First-principles data

Task: estimate the r²SCAN on HSE06 geometries result for a F_{O}-Mg_{Al} pair in theta-aluminum(III) oxide (space group C2/m) (charge +1, spin 1/2, on the O site with 3 Al at a mean 1.83 Å and the Al site with 6 O at a mean 1.93 Å, about C1 symmetry, nucleus: Al with 4 O at 1.73 to 1.83 Å, 1.83 Å from the atom with the most spin) (remark: HSE06, which gave the structure, may spread the hole too far; the isotropic part lacks core polarization).
Answer: ²⁷Al Fermi contact coupling A_iso -19.0 MHz and ²⁷Al dipolar hyperfine coupling b (A∥ = a_iso + 2b) 0.79 MHz

Task: estimate the r²SCAN on HSE06 geometries result for a Li_{Al}-S_{N} pair in aluminium nitride (AlN) (charge +1, spin 1, about Cs symmetry, nucleus: Al with 4 N at 1.87 to 1.89 Å, 1.89 Å from the atom with the most spin, mean of 4 alike) (remark: the isotropic part lacks core polarization).
Answer: ²⁷Al Fermi contact coupling A_iso -13.9 MHz and ²⁷Al dipolar hyperfine coupling b (A∥ = a_iso + 2b) 0.32 MHz